Computed values

According to BEEF-vdW on rev-vdW-DF2 geometries, an ordered monolayer of the carboxylic acid C9H18O2 (R-COOH → RCOO* + ½ H2, R = octyl) on clean Ti(0001) (2-molecule cell, 5.39 molecules/nm²) (remark: not checked against measurements; r2SCAN+rVV10's magnetism here may be an artefact; a carboxylate has bent over, and binds through its carbon too; without spin, though the layer may be magnetic) has a SAM formation energy per molecule vs the unfunctionalized surface and gas-phase precursor (negative if exothermic) of -4.26 eV.
At the r2SCAN+rVV10//rev-vdW-DF2 level, Al–I bond scission in adsorbed Al(CH$_{3}$CH(CH$_{2}$)CH$_{3}$)I on Al-terminated D023-ZrAl$_{3}$(110), giving Al(CH$_{3}$CH(CH$_{2}$)CH$_{3}$)* + I* (remark: this method puts whole depositions too far uphill) shows a reaction energy relative to isolated adsorbed species, without coadsorbate interactions of -0.05 eV.
At the r2SCAN+rVV10 level, rock salt GaN with Li on 8.33% of the cation sites and Ti on 16.7% of the cation sites (stress-free, one quasi-random Ga36Ti8Li4N48 cell) shows an ECN(N) of 5.8 and a mean bond length around N of 2.099 Å.
According to HSE06 hybrid DFT, Fe on Ga's site next to Sn on Ga's site in wurtzite GaN in P63mc (in its lowest form at each charge) (remark: not checked against measurements) has a minimum principal component of the elastic dipole tensor, charge state +1, Fermi level at the valence band maximum (positive for expansion) of 7.1 eV, a middle principal elastic dipole moment at charge +1, Fermi level at VBM (sign convention: positive expands the crystal) of 10.6 eV and a maximum principal elastic dipole, charge +1, E$_{F}$ − E$_{VBM}$ = 0 (positive for expansion) of 10.7 eV.
At the r2SCAN meta-GGA level, interstitial Au at the 90° Shockley partial in Si in Fd-3m (Burgers vector 1/6⟨112⟩, line along ⟨110⟩, glide plane (111), core structure: glide set, with the double-period reconstruction, one defect per 15.4 Å of line) (remark: not checked against measurements) shows a (+1/0) transition level above the bulk valence band maximum for the defect in bulk material of 0.68 eV and a (0/-1) transition level above the bulk valence band maximum for the defect in bulk material of 0.70 eV.
At the r2SCAN+rVV10 level, wurtzite AlN(0001) sandwiched between short-circuited Ru(0001) electrodes (8 cation planes thick, hcp Ru strained to fit the film, abrupt single-domain model, with 1/3 N added for each outermost cation at its top interface, polarized toward the top interface) (remark: not checked against measurements; sensitive to the k-mesh in the reference capacitor) shows a ΔΦ$_{Bn}$ (top interface, vs. stoichiometric interface) of -0.22 eV.
According to r2SCAN ΔSCF on r2SCAN+rVV10 geometries, a Si atom (bonded to 2 H, and to O of the surface) of intact adsorbed SiH2 on α-cristobalite SiO$_{2}$(101) with OSiMe3 and OH coverages of 2.4 and 2.4 nm⁻² (adsorption density 0.61 nm⁻²) (remark: its lab check passed, but had no case like this; one of several forms of this termination; at best metastable, as a reacted form is lower) has a Si 2p3/2 core-level binding energy (CLBE, from the surface's pre-adsorption vacuum level, aligned to one measured peak) of 105.06 eV, a Si 2p3/2 CLS relative to the substrate component of -2.78 eV, a Si 2p3/2 core-level shift excluding final-state screening, relative to the same line of the substrate of -2.36 eV and a final-state (screening) contribution to the Si 2p3/2 binding energy shift from the substrate line of -0.42 eV.
According to r2SCAN meta-GGA, an O atom (bonded to 2 In and 1 Ga; 2.48 Å from the defect) at an O vacancy holding two H (charge +2; as one H on metal and a hydroxyl; the missing O was bonded to 4 In; nearest metals In at 2.1 Å, In at 2.2 Å, In at 2.5 Å, In at 2.6 Å and Ga at 3.6 Å) in non-crystalline In-Ga oxide of metal composition In:Ga = 2:1 (remark: such values missed their lab check; a learned potential made the glass) has a ¹⁷O quadrupole coupling constant (C_Q) of 4.58 MHz and a quadrupole asymmetry parameter η of 0.73.
According to r2SCAN meta-GGA, the V_Ta–F complex in Ta$_{5}$N$_{6}$ in #193 (energetically preferred Ta site, 2 Ta and 4 N in the coordination shell of F) (remark: the real crystal is probably full of vacancies, unlike this ideal one) has a net Bader charge of fluorine of -0.70 e and a fluorine atomic volume V from Bader partitioning of 9.3 Å³.
According to HSE06-D3(BJ)//r2SCAN+rVV10, the reaction YCl3(PMe3)2* + 3 H* (on O) → Y vacancy holding 3 H + YCl3(PMe3)2(g) at a top Y atom (originally bonded to 5 O) on (111)-oriented bixbyite Y$_{2}$O$_{3}$ with a clean surface (periodic surface cell, 1.94 nm² in area) (remark: not checked against measurements; a state may be metastable) has an E$_{des}$(etch product) of 6.43 eV.
At the r2SCAN meta-GGA level, an In atom (neighbours O at 2.17, 2.17, 2.20, 2.23 and 2.34 Å; H at 1.93 Å; nearest metal Ga at 3.05 Å; 1.93 Å from the defect) at an O vacancy holding two H (charge +2; as one H on metal and a hydroxyl; the missing O was bonded to 2 In and 2 Zn; nearest metals In at 2.1 Å, In at 2.1 Å, Zn at 2.2 Å, Zn at 2.5 Å and Ga at 3.4 Å) in amorphous phase of InGaZnO$_{4}$ (3 K/ps quench) (remark: such values missed their lab check, which had only other elements; a learned potential made the glass) shows a ¹¹⁵In quadrupolar coupling constant C_Q of 268 MHz and a quadrupole asymmetry parameter η of 0.03.
According to GGA-PBEsol, Lu-doped monoclinic ZrO$_{2}$ (P21/c) with Lu on 6.25% of cation sites and charge-compensating vacancies on 1.56% of O sites (in-plane lattice fixed to the polar phase's (001) plane at -2% biaxial strain, most stable orientation of this phase, one Zr$_{30}$Lu$_{2}$O$_{63}$ special quasirandom structure) (remark: not checked against measurements) has an energy referenced to the polar Pca21 film of -34.0 meV per formula unit.
At the ωB97M-V//ωB97X-D3(BJ) (ωB97X-V for some structures) level, the gas-phase ligand exchange RuCl4 + Si2H6 → RuHCl3 + SiH3SiH2Cl (remark: not checked against measurements; a ground state's spin is unsure; a lower saddle may exist) shows a ΔH‡ (298 K, singlet path, vs. separated reactants) of 54.1 kJ mol⁻¹.
At the RPBE//rev-vdW-DF2 level, I atom transfer from adsorbed AlH$_{2}$I to the Al-terminated NiAl(100) surface, leaving AlH$_{2}$* shows a barrier height from the adsorbed reactant to the transition state of 0.08 eV and an energy of the activated complex relative to the reactant in the gas phase of -2.02 eV.
At the LC-ωPBE-D3(BJ)/SMD//B3LYP-D4 level, Si-O bond breaking by HF$_{2}$⁻(aq) in SiGe modeled as a SiH$_{2}$(GeH$_{3}$)-OH cluster (extra explicit waters: 3, etchant: 1 M, mechanism: associative) (remark: this method missed its lab check; the change with temperature is unreliable; rough, as its top isn't a saddle) shows a log₁₀(k$_{TST}$/s⁻¹) per bond (80 °C, [etchant] = 1 M) of 3.8.
At the r2SCAN on HSE06 geometries level, Al on Hf's site next to Al on Zr's site in HfZrO4 in Pc (polar orthorhombic phase, Hf and Zr in alternate (001) planes, charge -1, spin 1/2, about C1 symmetry, nucleus: O with 1 Al at 1.99 Å, 1 Zr at 2.40 Å and 1 Hf at 2.42 Å, with the most spin) (remark: this charge is never the stable one; in a test radical the isotropic part was over 25% off the all-electron value) shows an isotropic part of the ¹⁷O hyperfine tensor of -94.8 MHz and an anisotropic ¹⁷O hyperfine coupling constant b (A∥ = a + 2b) of -115 MHz.